Q: What does r2SCAN, from the optical spectrum give for Zr3CrSc3MgN8 [P2/m]?
A: The plasma energy of the free electrons is 2.95 eV.

Task: estimate the r2SCAN, from the optical spectrum result for MoO2 [Pnma].
Answer: plasma energy of the free electrons 2.63 eV

Q: What does r2SCAN+rVV10, from the optical spectrum give for Pd4Mg4LiGeSb3 [R3m]?
A: The plasma energy of the free electrons is 5.41 eV.

Q: What does r2SCAN, from the optical spectrum give for Re2CrTi [Fm-3m]?
A: The plasma energy of the free electrons is 3.53 eV.